First-principles data

Q: What does RPBE + harmonic transition-state theory on rescaled r2SCAN geometries and vibrations give for interstitial sulfur diffusion in cubic TiC (No. 225) (lowest-energy state has S occupying a C site with that C displaced, S2 partial pressure 1 bar, assuming dilute solution and no compound) (remark: not checked against measurements; the lowest interstitial has a host atom off its site, which may take a high barrier to reach; in the undisturbed crystal it would dissolve less, bind to vacancies much more strongly and perhaps move faster; a lower path may have been missed; reaching this path from the most stable site may cost more)?
A: The log₁₀[Φ/(atoms m⁻¹ s⁻¹)] at 100 °C is -90.4, the log₁₀[Φ/(atoms m⁻¹ s⁻¹)] at 400 °C is -42.4 and the log₁₀[Φ/(atoms m⁻¹ s⁻¹)] at 800 °C is -20.0.